Computed values

- MnCo2CuInSi (P4mm): r2SCAN volume 12.8 Å³/atom